Calculated properties

HSE12 run on In3Te4 (R-3m) finished: density of states within about 0.4 eV of the Fermi energy = 0.182 states/eV per atom